Relaxed structures from a DFT study of these cases:
- atomic N on the ferromagnetic Ni(111) surface; 2.1 N atoms/nm²
- subsurface interstitial N under the ferromagnetic Ni(111) surface; 2.1 N atoms/nm²
- inward diffusion of N at the ferromagnetic Ni(111) surface; 2.1 N atoms/nm²
- outward diffusion of N at the ferromagnetic Ni(111) surface; 2.1 N atoms/nm²
- the transition state for diffusion of N into the ferromagnetic Ni(111) surface; 2.1 N atoms/nm²

They can include metastable forms, forms that only their symmetry keeps from distorting, and reference structures, such as a clean host or a free molecule. Many lattices were held, and may come from another functional. Learned potentials proposed many of the starting structures, and made any amorphous part.

A slab (1 N and 54 Ni atoms, net moment 30.3 μB), relaxed in rev-vdW-DF2 with the first 18 atoms held:
55
Lattice="7.4071 0 0 -3.7035 6.4147 0 0 0 23.6" pbc="T T F"
Ni 0 1.425 5.5
Ni 2.469 1.425 5.5
Ni 4.938 1.425 5.5
Ni -1.234 3.564 5.5
Ni 1.234 3.564 5.5
Ni 3.703 3.564 5.5
Ni -2.469 5.702 5.5
Ni 0 5.702 5.5
Ni 2.469 5.702 5.5
Ni 1.234 0.713 7.516
Ni 3.704 0.713 7.516
Ni 6.172 0.713 7.516
Ni 0 2.851 7.516
Ni 2.469 2.851 7.516
Ni 4.938 2.851 7.516
Ni -1.234 4.989 7.516
Ni 1.234 4.989 7.516
Ni 3.704 4.989 7.516
Ni 2.469 0 9.534
Ni 4.938 0 9.534
Ni 1.236 2.138 9.533
Ni 3.703 2.138 9.534
Ni 6.171 2.138 9.533
Ni -2.47 4.277 9.533
Ni 0 4.278 9.533
Ni 2.47 4.277 9.533
Ni -3.704 6.414 9.533
Ni 0 1.426 11.553
Ni 2.466 1.427 11.556
Ni 4.94 1.427 11.556
Ni -1.235 3.564 11.553
Ni 1.234 3.564 11.553
Ni 3.703 3.563 11.558
Ni -2.469 5.702 11.558
Ni 0 5.699 11.556
Ni 2.468 5.702 11.558
Ni 3.703 0.713 13.546
Ni 1.24 0.71 13.58
Ni 6.167 0.71 13.58
Ni 2.474 2.848 13.58
Ni 4.933 2.848 13.58
Ni 0 2.851 13.558
Ni -1.234 4.996 13.581
Ni 1.234 4.996 13.58
Ni 3.703 4.989 13.574
Ni -1.206 2.155 15.553
Ni 1.207 2.155 15.553
Ni 0 4.244 15.553
Ni 2.474 4.279 15.571
Ni 4.933 4.279 15.571
Ni 3.704 6.409 15.571
Ni 3.704 2.182 15.657
Ni -1.273 6.392 15.657
Ni 1.274 6.392 15.657
N 3.704 0.712 16.616

A slab (1 N and 54 Ni atoms, net moment 30.4 μB), relaxed in rev-vdW-DF2 with the first 18 atoms held:
55
Lattice="7.4071 0 0 -3.7035 6.4147 0 0 0 23.6" pbc="T T F"
Ni 0 1.425 5.5
Ni 2.469 1.425 5.5
Ni 4.938 1.425 5.5
Ni -1.234 3.564 5.5
Ni 1.234 3.564 5.5
Ni 3.703 3.564 5.5
Ni -2.469 5.702 5.5
Ni 0 5.702 5.5
Ni 2.469 5.702 5.5
Ni 1.234 0.713 7.516
Ni 3.704 0.713 7.516
Ni 6.172 0.713 7.516
Ni 0 2.851 7.516
Ni 2.469 2.851 7.516
Ni 4.938 2.851 7.516
Ni -1.234 4.989 7.516
Ni 1.234 4.989 7.516
Ni 3.704 4.989 7.516
Ni 0.001 0 9.533
Ni 2.469 -0.001 9.533
Ni -1.233 2.139 9.531
Ni 1.235 2.137 9.53
Ni 3.702 2.139 9.531
Ni -2.469 4.277 9.533
Ni -0.001 4.277 9.53
Ni 2.47 4.277 9.531
Ni 1.234 6.413 9.531
Ni 0 1.425 11.55
Ni 2.47 1.425 11.55
Ni 4.938 1.425 11.539
Ni -1.235 3.563 11.55
Ni 1.235 3.563 11.545
Ni 3.705 3.563 11.55
Ni 0.001 5.703 11.55
Ni 2.469 5.703 11.55
Ni -2.468 5.702 11.554
Ni 1.236 0.708 13.564
Ni 3.701 0.71 13.567
Ni 6.177 0.71 13.567
Ni -0.004 2.847 13.557
Ni 2.475 2.847 13.557
Ni 4.939 2.854 13.567
Ni -1.237 4.991 13.564
Ni 1.235 4.995 13.557
Ni 3.708 4.991 13.564
Ni 4.939 0.002 15.545
Ni 3.707 2.136 15.545
Ni 6.172 2.136 15.545
Ni 1.236 2.173 15.541
Ni 0.033 4.257 15.541
Ni 2.44 4.257 15.541
Ni 2.497 0.014 15.66
Ni 7.383 0.014 15.66
Ni 4.94 4.245 15.66
N -2.467 5.701 16.643

A slab (1 N and 54 Ni atoms, net moment 29.2 μB), relaxed in rev-vdW-DF2 with the first 18 atoms held:
55
Lattice="7.4071 0 0 -3.7035 6.4147 0 0 0 23.6" pbc="T T F"
Ni 0 1.425 5.5
Ni 2.469 1.425 5.5
Ni 4.938 1.425 5.5
Ni -1.234 3.564 5.5
Ni 1.234 3.564 5.5
Ni 3.703 3.564 5.5
Ni -2.469 5.702 5.5
Ni 0 5.702 5.5
Ni 2.469 5.702 5.5
Ni 1.234 0.713 7.516
Ni 3.704 0.713 7.516
Ni 6.172 0.713 7.516
Ni 0 2.851 7.516
Ni 2.469 2.851 7.516
Ni 4.938 2.851 7.516
Ni -1.234 4.989 7.516
Ni 1.234 4.989 7.516
Ni 3.704 4.989 7.516
Ni 0 0.001 9.53
Ni 2.471 0.001 9.53
Ni 4.939 0 9.529
Ni -1.233 2.139 9.529
Ni 1.235 2.139 9.535
Ni 3.703 2.139 9.529
Ni -2.468 4.275 9.53
Ni 0.001 4.276 9.535
Ni 2.469 4.276 9.535
Ni -0.002 1.427 11.55
Ni 4.939 1.426 11.536
Ni -1.233 3.561 11.549
Ni 3.705 3.561 11.55
Ni -2.467 5.701 11.521
Ni 0.004 5.704 11.549
Ni 2.468 5.704 11.55
Ni 2.474 1.427 11.55
Ni 1.236 3.564 11.562
Ni 1.237 0.75 13.566
Ni 3.728 0.728 13.561
Ni 6.152 0.729 13.56
Ni 4.94 2.829 13.559
Ni 0.003 2.853 13.587
Ni 2.472 2.852 13.587
Ni -1.203 4.975 13.568
Ni 1.237 4.993 13.584
Ni 3.677 4.976 13.57
N -2.469 5.707 14.766
Ni 4.939 0.003 15.574
Ni 3.702 2.15 15.572
Ni -1.228 2.153 15.571
Ni 1.237 2.189 15.614
Ni 0.041 4.263 15.61
Ni 2.438 4.264 15.611
Ni 2.557 0.063 15.725
Ni 7.316 0.064 15.722
Ni 4.94 4.186 15.741

A slab (1 N and 54 Ni atoms, net moment 29.2 μB), relaxed in rev-vdW-DF2 with the first 18 atoms held:
55
Lattice="7.4071 0 0 -3.7035 6.4147 0 0 0 23.6" pbc="T T F"
Ni 0 1.425 5.5
Ni 2.469 1.425 5.5
Ni 4.938 1.425 5.5
Ni -1.234 3.564 5.5
Ni 1.234 3.564 5.5
Ni 3.703 3.564 5.5
Ni -2.469 5.702 5.5
Ni 0 5.702 5.5
Ni 2.469 5.702 5.5
Ni 1.234 0.713 7.516
Ni 3.704 0.713 7.516
Ni 6.172 0.713 7.516
Ni 0 2.851 7.516
Ni 2.469 2.851 7.516
Ni 4.938 2.851 7.516
Ni -1.234 4.989 7.516
Ni 1.234 4.989 7.516
Ni 3.704 4.989 7.516
Ni -1.232 2.138 9.529
Ni 1.236 2.137 9.527
Ni 3.705 2.14 9.531
Ni -2.468 4.275 9.536
Ni 0.002 4.274 9.529
Ni 2.473 4.275 9.534
Ni -3.701 6.412 9.535
Ni -1.235 6.412 9.532
Ni 1.236 6.413 9.532
Ni 0.004 1.421 11.544
Ni 2.474 1.422 11.54
Ni 4.941 1.421 11.538
Ni 1.239 3.561 11.544
Ni 0.004 5.7 11.539
Ni -1.232 3.561 11.55
Ni 3.708 3.567 11.561
Ni -2.47 5.694 11.562
Ni 2.485 5.691 11.555
Ni 3.698 0.712 13.549
Ni 6.163 0.711 13.542
Ni 1.229 4.992 13.543
Ni 1.243 0.72 13.553
Ni 0 2.848 13.562
Ni 2.465 2.837 13.554
Ni 4.945 2.84 13.562
Ni -1.223 4.982 13.564
Ni 3.742 4.965 13.662
Ni 4.884 0.025 15.537
Ni -1.238 2.15 15.539
Ni -0.013 4.265 15.544
N 3.897 4.882 15.492
Ni 2.472 0.002 15.567
Ni 1.224 2.143 15.564
Ni 3.698 2.121 15.566
Ni 2.299 4.219 15.647
Ni -0.042 0.179 15.65
Ni -2.199 4.113 16.246

A slab (1 N and 54 Ni atoms, net moment 30.3 μB), relaxed in rev-vdW-DF2 with the first 18 atoms held:
55
Lattice="7.4071 0 0 -3.7035 6.4147 0 0 0 23.6" pbc="T T F"
Ni 0 1.425 5.5
Ni 2.469 1.425 5.5
Ni 4.938 1.425 5.5
Ni -1.234 3.564 5.5
Ni 1.234 3.564 5.5
Ni 3.703 3.564 5.5
Ni -2.469 5.702 5.5
Ni 0 5.702 5.5
Ni 2.469 5.702 5.5
Ni 1.234 0.713 7.516
Ni 3.704 0.713 7.516
Ni 6.172 0.713 7.516
Ni 0 2.851 7.516
Ni 2.469 2.851 7.516
Ni 4.938 2.851 7.516
Ni -1.234 4.989 7.516
Ni 1.234 4.989 7.516
Ni 3.704 4.989 7.516
Ni 0 0 9.532
Ni -1.234 2.139 9.532
Ni 1.234 2.139 9.532
Ni 3.704 2.139 9.531
Ni -2.469 4.276 9.532
Ni 0 4.275 9.532
Ni 2.469 4.276 9.532
Ni -1.235 6.414 9.531
Ni 1.235 6.414 9.531
Ni 2.469 1.425 11.546
Ni 4.938 1.425 11.546
Ni 3.703 3.56 11.548
Ni -2.466 5.703 11.549
Ni 0 5.701 11.546
Ni 2.466 5.703 11.549
Ni 0 1.425 11.551
Ni -1.235 3.564 11.551
Ni 1.235 3.564 11.551
Ni 3.703 0.712 13.547
Ni 3.703 4.988 13.534
Ni 1.229 0.708 13.57
Ni 6.178 0.708 13.57
Ni 0 2.85 13.563
Ni 2.47 2.857 13.57
Ni 4.937 2.857 13.57
Ni -1.24 4.985 13.57
Ni 1.24 4.985 13.57
Ni 2.497 0.015 15.54
Ni 4.91 0.015 15.54
Ni 3.704 2.104 15.54
Ni 0 0.043 15.645
Ni -1.23 2.14 15.557
Ni 1.23 2.14 15.557
Ni -2.432 4.253 15.645
Ni 0 4.27 15.558
Ni 2.432 4.253 15.645
N 3.704 4.988 16.603

A slab (1 N and 54 Ni atoms, net moment 29.7 μB), relaxed in rev-vdW-DF2 with the first 18 atoms held:
55
Lattice="7.4071 0 0 -3.7035 6.4147 0 0 0 23.6" pbc="T T F"
Ni 0 1.425 5.5
Ni 2.469 1.425 5.5
Ni 4.938 1.425 5.5
Ni -1.234 3.564 5.5
Ni 1.234 3.564 5.5
Ni 3.703 3.564 5.5
Ni -2.469 5.702 5.5
Ni 0 5.702 5.5
Ni 2.469 5.702 5.5
Ni 1.234 0.713 7.516
Ni 3.704 0.713 7.516
Ni 6.172 0.713 7.516
Ni 0 2.851 7.516
Ni 2.469 2.851 7.516
Ni 4.938 2.851 7.516
Ni -1.234 4.989 7.516
Ni 1.234 4.989 7.516
Ni 3.704 4.989 7.516
Ni 0 0 9.528
Ni 2.463 0.004 9.532
Ni 4.944 0.004 9.532
Ni 1.235 2.131 9.532
Ni 6.172 2.131 9.532
Ni 0 4.276 9.495
Ni 2.475 4.28 9.532
Ni 4.932 4.28 9.532
Ni 3.704 2.138 9.552
Ni -1.29 3.532 11.527
Ni 1.29 3.532 11.527
Ni 0 5.766 11.527
Ni 0 1.393 11.561
Ni 2.468 1.425 11.588
Ni 4.939 1.425 11.588
Ni 3.703 3.565 11.588
Ni -2.497 5.718 11.561
Ni 2.497 5.718 11.561
N 0 4.276 12.596
Ni 1.238 0.715 13.613
Ni 3.703 0.744 13.65
Ni 6.169 0.715 13.613
Ni 2.496 2.835 13.65
Ni 4.911 2.835 13.65
Ni 3.703 4.985 13.613
Ni 0 2.795 13.681
Ni -1.283 5.017 13.681
Ni 1.283 5.017 13.681
Ni 0 0 15.606
Ni 2.47 0.009 15.653
Ni 4.937 0.009 15.653
Ni 1.243 2.135 15.653
Ni 3.703 2.138 15.66
Ni 6.164 2.135 15.653
Ni 0 4.276 15.718
Ni 2.476 4.271 15.653
Ni 4.93 4.271 15.653

A slab (1 N and 54 Ni atoms, net moment 29.7 μB), relaxed in rev-vdW-DF2 with the first 18 atoms held:
55
Lattice="7.4071 0 0 -3.7035 6.4147 0 0 0 23.6" pbc="T T F"
Ni 0 1.425 5.5
Ni 2.469 1.425 5.5
Ni 4.938 1.425 5.5
Ni -1.234 3.564 5.5
Ni 1.234 3.564 5.5
Ni 3.703 3.564 5.5
Ni -2.469 5.702 5.5
Ni 0 5.702 5.5
Ni 2.469 5.702 5.5
Ni 1.234 0.713 7.516
Ni 3.704 0.713 7.516
Ni 6.172 0.713 7.516
Ni 0 2.851 7.516
Ni 2.469 2.851 7.516
Ni 4.938 2.851 7.516
Ni -1.234 4.989 7.516
Ni 1.234 4.989 7.516
Ni 3.704 4.989 7.516
Ni 0 0 9.515
Ni 2.468 0.002 9.532
Ni 4.939 0.002 9.532
Ni 1.235 2.136 9.532
Ni 3.704 2.138 9.54
Ni 6.172 2.136 9.532
Ni 0 4.277 9.531
Ni 2.471 4.277 9.532
Ni 4.936 4.277 9.532
Ni 0 1.417 11.541
Ni -1.241 3.56 11.534
Ni 1.241 3.56 11.534
Ni -2.476 5.706 11.541
Ni 0 5.71 11.534
Ni 2.476 5.706 11.541
Ni 2.467 1.425 11.564
Ni 4.94 1.425 11.564
Ni 3.704 3.566 11.564
Ni 1.23 0.71 13.573
Ni 3.704 0.736 13.598
Ni 6.177 0.71 13.573
Ni 0 2.79 13.565
Ni 2.489 2.84 13.598
Ni 4.918 2.84 13.598
Ni -1.287 5.02 13.565
Ni 1.287 5.02 13.565
Ni 3.703 4.995 13.573
N 0 4.277 14.545
Ni 0 0 15.565
Ni 2.459 0.028 15.625
Ni 4.948 0.028 15.625
Ni 1.253 2.116 15.625
Ni 3.703 2.138 15.617
Ni 6.154 2.116 15.625
Ni 2.498 4.271 15.625
Ni 4.909 4.272 15.625
Ni 0 4.277 16.251
